formula	symmetry	case	functional	remark	result
Ta	Im-3m	-	PBEsol on rescaled r²SCAN geometries	not checked against measurements	bulk ballistic conductance per area at 300 K (along [001]) 1.85 ×10¹⁵ S/m²
atomic bromine adsorbed as a layer on N/Ti-terminated TiN(100)	-	simulation cell of 1.07 nm² in the surface plane	rev-vdW-DF2	-	work function (0.9 per nm²) 4.21 eV; mean Bader charge per adsorbate (0.9 per nm²) -0.66 e; work function (1.9 per nm²) 4.96 eV; mean Bader charge per adsorbate (1.9 per nm²) -0.61 e; work function (2.8 per nm²) 5.49 eV; mean Bader charge per adsorbate (2.8 per nm²) -0.58 e
the aqueous cleavage of the Si-Si bond of SiH2-SiH2 in the ring SiH2(SiH2)3 (a cluster model of amorphous silicon) by water	-	3 further explicit waters, in pure water, direct path with no adduct	B3LYP-D4/C-PCM	this method missed its lab check	Gibbs energy rise at 25 °C (between the two points that set ωB97M-V's barrier) 98.7 kJ/mol
Ru(10-15): cyclo[C(CH2CH3)(O)CCHCHCH]* → cyclo[C(CH2CH3)(O)CCCHCH]* + H*	-	-	RPBE//rev-vdW-DF2	not checked against measurements	reaction energy (each species adsorbed separately) -0.25 eV
decomposition of adsorbed BOC(CH3)(CHC(CH3)(O)) to adsorbed acetylacetonate and adsorbed atomic boron on the (211) surface of iridium	-	acac: acetylacetonate	harmonic transition-state theory on optB88-vdW//rev-vdW-DF2	the same calculation in rev-vdW-DF2 missed its lab check on barriers	log10 of the forward rate constant in s⁻¹ (200 °C) 1.4; log10 of the forward rate constant in s⁻¹ (300 °C) 3.5; log10 of the forward rate constant in s⁻¹ (400 °C) 4.9; log10 of the backward rate constant in s⁻¹ (300 °C, per site at unit coverages) 4.8
gas-phase reaction e + InCl(NH2)2 → In(NH2)2 + Cl⁺ + 2e	-	-	r²SCAN-D4//ωB97X-D3(BJ)	not checked against measurements	thermochemical threshold energy at 0 K 16.98 eV
NHNH(ads) on Cu(111)	-	-	r²SCAN+rVV10//rev-vdW-DF2	the same calculation in rev-vdW-DF2 missed its lab check on binding energies	harmonic free energy of adsorption at 10 Pa (200 °C) -0.10 eV; harmonic free energy of adsorption at 10 Pa (300 °C) 0.15 eV; harmonic free energy of adsorption at 10 Pa (400 °C) 0.39 eV
N-terminated rock-salt TaN(111) barrier layer of 7 atomic planes between bcc Mo(110) leads	-	films in order from the bottom, supercell of 6/5/6 surface cells, strained ≤ 0.9% to match, close-packed rows of each film at 19° then 19° to those of the film below	PBEsol + Landauer transport	the same calculation in r2SCAN missed its lab check on sharp joins of pure metals; an idealized interface	specific resistance 2.83 fΩ m²; mean electron reflection probability 77.6 %; Landauer conductance per area 0.2741 ×10¹⁵ S/m²
Cl-terminated Si(111) with one Cl per top-layer Si atom	-	etch step Cl(g) → Cl (on the site's own Si), with the surface's Si-Si and Si-Si (the named bond) parted (the first reaction of Cl• near the Si-Si back bond of (*Si)2SiCl2; once the site has reacted with 1 Cl2), lateral cell area of 1.15 nm²	rev-vdW-DF2//r²SCAN+rVV10	r2SCAN+rVV10 missed its lab check on barriers; an adsorbed atom starts beneath the surface; another bond may react more easily; includes the strain of a crowded layer; its electronic state is in doubt; semilocal DFT tends to lower or remove radicals' barriers	reverse barrier 2.30 eV
gaseous BMe2(PH3)	-	name: dimethyl(phosphine)boron	binary-encounter-Bethe (BEB) theory on Hartree-Fock orbitals with an ωB97M-V threshold	not checked against measurements	peak total electron-impact ionization cross section 13.3 Å²; electron energy at the peak of the ionization cross section 66 eV
strontium-doped HfO2 in the polar Pca2_1 phase, Sr on 3.12% of cation sites with compensating V_O on 1.56% of O sites	-	zero external stress, single Hf31SrO63 SQS cell, lowest-lying free (unconstrained) switching path found, 32-f.u. cell	HSE06 on r²SCAN+rVV10 geometries	not checked against measurements	switching barrier 65.8 meV per formula unit
a-InGaZnO4 at a low density of 5.24 g/cm³	-	O atom (bonded to 1 In, 1 Ga and 2 Zn at 1.94 to 2.17 Å), sample 2, generated by quenching, no defect introduced	r²SCAN with semicore states	such values missed their lab check; a learned potential made the glass	quadrupole coupling C_Q of ¹⁷O 1.67 MHz